First-principles data

crystal	space group	system	method	remark	result
Ga2Ti2O7	C2/m	-	r2SCAN	-	volume 11.8 Å³/atom
In2GeSe4	P63mc	-	r²SCAN+rVV10	-	calculated band gap 0.26 eV
GeB2As4O11	C2	-	HSE06	-	formation energy -1.61 eV/atom
Sc2TiPt6Al3 (116) surface	I4/mmm	-	r2SCAN	-	surface energy 1.26 J/m2
InAlF4	Cc	-	at 0 K, r²SCAN	-	largest clamped Pockels coefficient r 38.32 pm/V; largest clamped n³r over the permittivity along the field 8.76 pm/V; clamped n³r in the best direction 264.7 pm/V
PbSnGe2Te4	Cm	-	HSE06	-	volume 30.8 Å³/atom
HfSn2S6	P-31m	-	HSE06+D3	-	calculated band gap 1.39 eV
zinc tin nitride (ZnSnN2)	P-4m2	temperature: 300	r²SCAN+rVV10	-	lattice thermal conductivity along c at 300 K by the Boltzmann equation in r2SCAN 57.46 W/(m K)
Be4IrO7	F-43m	-	r2SCAN	-	density 5.21 g/cm³; energy above competing phases 71 meV/atom; cohesive energy 5.67 eV/atom
ordered Mg0.5Cd0.5Se0.25S0.75	R3m	temperature: 300	r2SCAN	-	lattice thermal conductivity in its best direction at 300 K by the Boltzmann equation in r2SCAN 8.25 W/(m K); mean lattice thermal conductivity with one isotope of each element at 300 K by the Boltzmann equation in r2SCAN 6.91 W/(m K); share of the heat-carrying phonons' scattering that is by four-phonon collisions at 300 K by the Boltzmann equation in r2SCAN 23.0 %; free path beyond which half of the heat is carried at 300 K by the Boltzmann equation in r2SCAN 32.5 nm; lattice thermal conductivity along a at 300 K by the Boltzmann equation in r2SCAN 8.25 W/(m K); lattice thermal conductivity along b at 300 K by the Boltzmann equation in r2SCAN 8.25 W/(m K)
ordered BeGe0.5Si0.5N2	I-4	-	r²SCAN+rVV10	-	volume 8.7 Å³/atom
CdZn2Sb3	P21/c	-	r2SCAN	-	magnetic moment 0.00 μB/atom
GeSiF6	C2/c	-	r²SCAN+rVV10	-	magnetic moment 0.00 μB/atom
Tm9Cr3Sb4O28	P2	-	r²SCAN+U	-	formation energy -3.10 eV/atom
Ta3Os (111) surface	Pm-3n	-	r2SCAN	-	work function 3.96 eV
ZrV3O8	Pc	temperature: 300	r²SCAN+U	without scattering by spins	lattice thermal conductivity in its best direction at 300 K by the Boltzmann equation in r2SCAN+U 6.05 W/(m K); mean lattice thermal conductivity with one isotope of each element at 300 K by the Boltzmann equation in r2SCAN+U 5.41 W/(m K); lattice thermal conductivity along a at 300 K by the Boltzmann equation in r2SCAN+U 6.04 W/(m K); lattice thermal conductivity along b at 300 K by the Boltzmann equation in r2SCAN+U 4.13 W/(m K); lattice thermal conductivity along c at 300 K by the Boltzmann equation in r2SCAN+U 5.99 W/(m K)
Ba2Mg(BO3)2	R-3m	-	r²SCAN0	-	static dielectric constant 10.7
HfZrCu	I4mm	-	r2SCAN	-	shear modulus 54 GPa; Young's modulus 141 GPa
KYHf2N4	R-3m	temperature: 300	HSE06	-	lattice thermal conductivity in its best direction at 300 K by the Boltzmann equation in HSE06 19.32 W/(m K); mean lattice thermal conductivity with one isotope of each element at 300 K by the Boltzmann equation in HSE06 14.57 W/(m K); share of the heat-carrying phonons' scattering that is by four-phonon collisions at 300 K by the Boltzmann equation in HSE06 8.3 %; free path beyond which half of the heat is carried at 300 K by the Boltzmann equation in HSE06 25.5 nm; lattice thermal conductivity along a at 300 K by the Boltzmann equation in HSE06 19.32 W/(m K); lattice thermal conductivity along b at 300 K by the Boltzmann equation in HSE06 19.32 W/(m K)
indium(I) bromide (InBr)	Cmcm	(131)-oriented surface	r2SCAN	-	surface energy 0.13 J/m2
TiTaO3N (100) surface	P21	-	r2SCAN	-	surface energy 1.46 J/m2
half-Heusler ZrPdPb	F-43m	temperature: 300	r2SCAN	-	lattice thermal conductivity along c at 300 K by the Boltzmann equation in r2SCAN 10.04 W/(m K)
NbSeBr3	P2/c	-	r²SCAN+rVV10	-	magnetic moment 0.00 μB/atom
HgTe2 (211) surface	Pa-3	-	r²SCAN+rVV10	perhaps lowered by a distortion	surface energy 0.25 J/m2